[rev-vdW-DF2//r²SCAN+rVV10] MeOH adsorbed on chlorinated rutile TiO2(110), with 2.6 terminal Cl and 2.6 bridging Cl per nm², molecularly adsorbed at 0.87 per nm² (remark: not checked against measurements; depends on the slab's thickness): adsorbate binding energy Eb (more negative = stronger binding) = -1.31 eV
[HSE06-D3//r²SCAN+rVV10] PH₃ adsorbed on fluorinated bixbyite Y₂O₃(111) with 3.1 bridging F per nm², molecularly adsorbed at 0.52 per nm² (remark: not checked against measurements): adsorbate binding energy Eb (more negative = stronger binding) = -0.72 eV
[optB88-vdW//rev-vdW-DF2] CH₃CH₂CH₃ on Si-terminated h-MoSi₂(101̄1) (remark: the same calculation in rev-vdW-DF2 missed its lab check): adsorption energy ΔE_ads (exothermic negative) = -0.41 eV, E_f (vs. CH₄(g), H₂(g)) = 0.93 eV
[rev-vdW-DF2] HexSH adsorbed on bare Mo(110), molecularly adsorbed at 0.89 per nm² (remark: the same calculation in r2SCAN+rVV10 missed its lab check; at best metastable, as a reacted form is lower in r2SCAN+rVV10): adsorbate binding energy Eb (more negative = stronger binding) = -2.01 eV
[HSE06-D3//r²SCAN+rVV10] HfCp(NMe2)3 adsorbed on amorphous HfO2 with 6.7 OH per nm², molecularly adsorbed at 0.84 per nm² (remark: not checked against measurements; one small patch, and a learned potential made the glass; at best metastable, as a reacted form is lower in r2SCAN+rVV10; a bond of the surface opens): adsorbate binding energy Eb (more negative = stronger binding) = -1.61 eV
[ωB97M-V//r²SCAN+rVV10] aniline adsorbed on α-cristobalite SiO2(101) with 4.9 Si-CH3 per nm², molecularly adsorbed at 0.61 per nm² (remark: not checked against measurements): adsorbate binding energy Eb (more negative = stronger binding) = -0.58 eV
[rev-vdW-DF2//r²SCAN+rVV10] trisilylamine adsorbed on a free monolayer of MoS2, coverage 0.72 per nm², intact (remark: not checked against measurements): adsorbate binding energy Eb (more negative = stronger binding) = -0.48 eV
[HSE06-D3//r²SCAN+rVV10] SiF₄/a-InGaZnO₄, clean amorphous surface, molecularly adsorbed at 0.86 per nm² (remark: not checked against measurements; one small patch, and a learned potential made the glass): adsorbate binding energy Eb (more negative = stronger binding) = -1.80 eV
[r²SCAN+rVV10//rev-vdW-DF2] atomic Cl adsorbed on Si-terminated C54-TiSi2(111) precovered with 4.4 CH3CH(CH3)O per nm², 1.36 nm² surface supercell (remark: the same calculation in rev-vdW-DF2 missed its lab check on clean surfaces; the surface itself rearranges; the layer has a lower arrangement that the search missed; the search may have missed a lower arrangement of the layer): adsorption energy ΔE_ads (exothermic negative) = -3.28 eV, E_ads − E_ads(clean surface), positive if weaker = 0.04 eV
[r²SCAN+rVV10] SiH3(NMe2) adsorbed on bare Si(100), with buckled dimers (p(2×2)), molecularly adsorbed at 0.85 per nm² (remark: this method missed its lab check; at best metastable, as a reacted form is lower in r2SCAN+rVV10): adsorbate binding energy Eb (more negative = stronger binding) = -1.80 eV
[r²SCAN+rVV10] SiH₂Cl₂ on fluorinated α-Al₂O₃(0001) with 15.3 bridging F/nm², molecularly adsorbed at 0.73 per nm² (remark: not checked against measurements): adsorbate binding energy Eb (more negative = stronger binding) = -0.27 eV
[rev-vdW-DF2] NH3 adsorbed on Ru(0001) precovered with 2.0 CH2CHCHCH2 per nm², 1.02 nm² cell (remark: this method missed its lab check on clean surfaces): adsorption energy ΔE_ads (exothermic negative) = -0.78 eV, E_ads − E_ads(clean surface), positive if weaker = 0.41 eV
[r²SCAN+rVV10] hexafluoroacetylacetone (enol) adsorbed on bare Cu2O(111), molecularly adsorbed at 0.81 per nm² (remark: not checked against measurements; at best metastable, as a reacted form is lower in r2SCAN+rVV10): adsorbate binding energy Eb (more negative = stronger binding) = -1.24 eV
[RPA@PBEsol//r²SCAN+rVV10] HNMe2 adsorbed on TiN(111), with a full layer of NH in the places of the next N, coverage 1.08 per nm², intact (remark: not checked against measurements; an idealized termination): adsorbate binding energy Eb (more negative = stronger binding) = -0.32 eV
[r²SCAN+rVV10] Zr(NEt2)4 adsorbed on bare Cu(111), molecularly adsorbed at 0.67 per nm² (remark: this method missed its lab check): adsorbate binding energy Eb (more negative = stronger binding) = -1.76 eV
[vdW-DF2] atomic Cl adsorbed on bare β-Mo₂N(001), adsorbate surface density 0.69 × 10¹⁸ m⁻² (remark: the same calculation in r2SCAN+rVV10 missed its lab check; the surface is metastable, as it has a lower form; a bond of the surface opens): adsorbate binding energy Eb (more negative = stronger binding) = -4.00 eV, adsorption energy per half Cl₂ molecule consumed, free Cl₂ as reference = -2.86 eV
[rev-vdW-DF2//r²SCAN+rVV10] AlMe2Cl adsorbed on GaN(0001), with three F for every four top Ga atoms, coverage 0.95 per nm², intact (remark: not checked against measurements; the slab has an unscreened polarization field; counts from the monomer, though the vapour can be largely dimers; at best metastable, as a reacted form is lower in r2SCAN+rVV10; a bond of the surface opens): adsorbate binding energy Eb (more negative = stronger binding) = -2.76 eV
[RPBE//rev-vdW-DF2] Si3H8 adsorbed on Si-terminated IrSi(011) (axes b < a < c) (remark: the same calculation in rev-vdW-DF2 missed its lab check; some starts fell apart, so it may be short-lived): adsorption energy ΔE_ads (exothermic negative) = 0.42 eV, E_f (vs. SiH₄(g), H₂(g)) = 0.62 eV
[HSE06-D3//r²SCAN+rVV10] CF₃ on (2×1) Si₀.₅Ge₀.₅(100) with the dimer dangling bonds saturated by hydrogen, one H per dimer atom, molecularly adsorbed at 0.82 per nm² (remark: not checked against measurements; one random arrangement of the alloy; at best metastable, as a reacted form is lower in r2SCAN+rVV10; a bond of the surface opens): adsorbate binding energy Eb (more negative = stronger binding) = -0.98 eV
[r²SCAN+rVV10] AlMe2(OiPr) adsorbed on bare Ir(111), molecularly adsorbed at 0.98 per nm² (remark: this method missed its lab check; partly dissociated, with a bond stretched by over 18%; counts from the monomer, though the vapour can be largely dimers): adsorbate binding energy Eb (more negative = stronger binding) = -2.92 eV
[optB88-vdW//rev-vdW-DF2] Cu(iPr-amd) adsorbed on Al-terminated θ-CuAl2(001) precovered with 21.9 Cu per nm², 1.83 nm² cell, iPr-amd: N,N'-diisopropylacetamidinate (remark: the same calculation in rev-vdW-DF2 missed its lab check on clean surfaces; the surface itself rearranges; the layer rearranges into a lower form than its reference; the layer is metastable): adsorption energy ΔE_ads (exothermic negative) = -4.53 eV, E_ads − E_ads(clean surface), positive if weaker = -0.10 eV
[r²SCAN+rVV10] Ga(CH3)3* on clean RuAl(110), molecularly adsorbed at 1.00 per nm² (remark: this method missed its lab check; at best metastable, as a reacted form is lower in r2SCAN+rVV10): adsorbate binding energy Eb (more negative = stronger binding) = -1.80 eV
[rev-vdW-DF2] Al(C₂H₅)F₂ adsorbed on the (110) facet of Al₃Ta with Al as the terminating layer (remark: this method missed its lab check): adsorption energy ΔE_ads (exothermic negative) = -2.16 eV, formation energy taking Al(s), CH₄(g), HF(g) and H₂(g) as the reference states = -3.42 eV
[rev-vdW-DF2] OH on clean NiAl(110), molecularly adsorbed at 1.08 per nm² (remark: the same calculation in r2SCAN+rVV10 missed its lab check): adsorbate binding energy Eb (more negative = stronger binding) = -3.82 eV